{"formula": "Mo3S4Te2", "sg": "P3m1", "case": "biaxial ε∥ = -1%, (0001) plane", "xc": "PET-OMat-S+D3(BJ) (machine-learned potential)", "volume per atom [Å³/atom]": 20}
{"formula": "CuInSn2O6", "sg": "R3", "xc": "LDA", "electronic density of states near the Fermi level (within about 0.2 eV) [states/eV per atom]": 0.731}
{"formula": "Al3BAs4", "sg": "Cm", "xc": "r2SCAN", "computed min. direct gap [eV]": 1.186}
{"formula": "Zn3STe2", "sg": "P3m1", "case": "[1-100] axis strained uniaxially by -0.5%", "xc": "PBEsol", "volume per atom [Å³/atom]": 25}
{"formula": "C2H8CdI2N4Te2", "sg": "P2_1/c", "xc": "DD-RSH-CAM", "computed min. direct gap [eV]": 4.217}
{"formula": "Mg2Cd3ZnS6", "sg": "P2/m", "case": "[001] axis strained uniaxially by -1%", "xc": "PET-OMat-S (machine-learned potential)", "volume per atom [Å³/atom]": 20}
{"formula": "ordered Mg0.8Zn0.2S", "sg": "R3m", "case": "[11-20] axis strained uniaxially by -1.5%", "xc": "PBEsol", "volume per atom [Å³/atom]": 22}
{"formula": "Tl2Ga2SeTe3", "sg": "Fmm2", "xc": "PBEsol", "volume per atom [Å³/atom]": 28}
{"formula": "Y2C3N6", "sg": "C2/m", "xc": "DD-r2SCANH", "computed min. direct gap [eV]": 4.501}
{"formula": "Hf2ScN", "sg": "P6_3/mmc", "case": "biaxial ε∥ = -3%, (10-10) plane", "xc": "PET-MAD-S 1.6 (machine-learned potential)", "volume per atom [Å³/atom]": 17}
{"formula": "Co2AgPd", "sg": "P2_1/m", "case": "at the lattice parameters of Co2NiPd", "xc": "PBEsol", "electronic density of states near the Fermi level (within about 0.2 eV) [states/eV per atom]": 0.730, "spin polarisation near the Fermi level [%]": -61.27, "maximum site-projected spin moment [μ_B]": 1.748}
{"formula": "C10H14O4Pd", "sg": "P-1", "xc": "HSE06", "computed min. direct gap [eV]": 3.751}
{"formula": "Tl2RuCl2Br4", "sg": "C2/m", "xc": "HSE06", "remark": "doubtful: it includes the strain energy of another functional's geometry", "formation enthalpy [eV atom⁻¹]": -0.8}
{"formula": "La2Sb2Te3", "sg": "R-3m", "xc": "rVV10", "elastic modulus C33 [GPa]": 60.21, "elastic modulus C44 [GPa]": 10.08, "ν (Hill average)": 0.338, "vL (polycrystal) [km/s]": 2.695, "polycrystalline transverse sound velocity [km/s]": 1.332, "ΘD (elastic) [K]": 136.6}
{"formula": "Nb3SnO6", "sg": "P6_322", "xc": "PBEsol", "formation enthalpy [eV atom⁻¹]": -2.3}
{"formula": "AsP3", "sg": "R3m", "xc": "HSE06+D3(BJ)", "computed band gap [eV]": 0.0}